Calculated properties

aluminum nitride (AlN), As_N, charge +2, spin 1, about Cs symmetry, nucleus: N with 4 Al at 1.85 to 1.91 Å, 3.13 Å from the atom with the most spin, mean of 2 alike by HSE06 => principal component of A(¹⁴N) with the smallest absolute value 1.43 MHz, intermediate-magnitude principal value of the ¹⁴N hyperfine tensor 1.45 MHz, principal ¹⁴N hyperfine coupling constant of largest magnitude 9.64 MHz, core-polarization contribution to the ¹⁴N isotropic hyperfine coupling constant -2.64 MHz
antiparallel bilayer PtS₂ with AbC AcB stacking, out-of-plane pressure of 4 GPa, stacking labeled bottom to top, anions in uppercase by HSE06 on r2SCAN+rVV10 geometries (remark: not checked against measurements) => average electrostatic potential at the top-layer atoms relative to the bottom-layer atoms 153.2 mV
atomic Co adsorbed on Co/Si-terminated CoSi(100) precovered with 6.8 SiCl per nm², 1.17 nm² surface supercell by rev-vdW-DF2 (remark: the layer has a lower arrangement that the search missed) => net adsorbate charge (Bader partitioning of the electron density) -0.34 e, adsorption-induced work function change -0.18 eV, highest harmonic vibrational frequency of the adsorbate 268 cm-1
the gas-phase ligand exchange NiCl2 + AlH3 → NiHCl + AlH2Cl by collision-limit rate theory on ωB97M-V//ωB97X-D3(BJ) (remark: not checked against measurements; no saddle was found, and the real rate may be far lower; the pair may be trapped as a complex) => log10 of an upper limit on the rate constant (cm³ molecule⁻¹ s⁻¹) at 100 °C in the high-pressure limit -9.3, log10 of an upper limit on the rate constant (cm³ molecule⁻¹ s⁻¹) at 200 °C in the high-pressure limit -9.3, log10 of an upper limit on the rate constant (cm³ molecule⁻¹ s⁻¹) at 300 °C in the high-pressure limit -9.3, log10 of an upper limit on the rate constant (cm³ molecule⁻¹ s⁻¹) at 400 °C in the high-pressure limit -9.2
low-density amorphous structure of InGaZnO₄ at 4.75 grams per cubic centimetre, O atom (bonded to 2 In and 1 Ga; to 1 In, 1 Ga and 1 Zn without the defect; 3.41 Å from the defect) at an O vacancy holding one H (charge -1; as H on metal; the missing O was bonded to 1 In, 1 Ga and 1 Zn; nearest metals Zn at 1.6 Å, Ga at 2.0 Å, In at 2.5 Å, Ga at 3.2 Å and Zn at 3.7 Å) by r2SCAN (remark: such values missed their lab check; a learned potential made the glass; metals trap two of the electrons, and in HSE06 such forms are almost never as stable as charge +1) => ¹⁷O quadrupolar coupling constant C_Q 5.10 MHz, quadrupolar asymmetry 0.76
wurtzite GaN [P63mc], vacancy on N's site, charge +3, no free-carrier scattering, 1e20 defects/cm³, averaged over directions by PBEsol (partly with r2SCAN force constants) + T-matrix and Boltzmann transport (remark: the same calculation in r2SCAN missed its lab check on dopants that give free carriers; the defect's scattering is probably a little low; a lower structure may have been missed; this charge state may not be the stable one) => relative reduction in κ_ph (300 K) 60 %, defect-induced thermal resistivity at 300 K 6.6 m K/kW
quartz (silica) [P3₂21], As_Si–As_Si center, charge +1, spin 1/2, about C1 symmetry, nucleus: Si with 4 O at 1.61 to 1.64 Å, 3.19 Å from the atom with the most spin by r2SCAN on HSE06 geometries (remark: this charge is never the stable one) => net unpaired spin inside the atomic Voronoi polyhedron 0.008 electrons
polar dissociation of an isolated SnCl₂I molecule to SnCl₂⁺ and I⁻ by electron impact by ωB97M-V//ωB97X-D3(BJ) (remark: not checked against measurements) => 0 K thermochemical threshold energy 7.71 eV